crystal & system & method & remark & result \\
\hline
F on O's site in a stack of amorphous HfO2 between Ti3AlC(001) electrodes & 1.8 Å from the electrode's outer plane at interface 1, at a site bonded to 1 Al + 2 Hf, 7.2×10¹³ per cm² & LAK & one site in one model & Bader electron transfer from the defect to the electrode 0.28; net Bader charge of the F atom -0.93 e \\
(0001)-oriented α-Al2O3 with a hydroxylated surface, 15.3 bridge-bonded OH per nm² & reaction (O)2Al(OiPr)* + H2O → (O)2Al(OH)* + iPrOH (co-reactant's ligand exchange; following O-H* + AlMe2(OiPr) → O-AlMe(OiPr)* + CH4 and then O-H* + O-AlMe(OiPr)* → (O)2Al(OiPr)* + CH4; the grafted Al is bonded to one Al, two O and one OH of the surface), 1.37 nm² cell & rev-vdW-DF2//r2SCAN+rVV10 & not checked against measurements & E_ads before reaction (negative = bound) -0.71 eV; E(separated products) − E(separated reactants) 0.13 eV; reaction energy to the adsorbed product state, referenced to the separated reactants, before desorption -0.47 eV; desorption energy of the gas-phase product 0.60 eV \\